First-principles data

formula	space group	case	method	remark	nearest-neighbor Ir–Si distance (4 Si atoms) [Å]	spring constant along the Ir–Si axis for each of the 4 nearest Si atoms [eV/Å²]
diamond cubic Si	Fd-3m, #227	Ir(Si), q = +1	DFT-HSE06	from a small supercell, whose images affect the defect strongly	2.33	9.9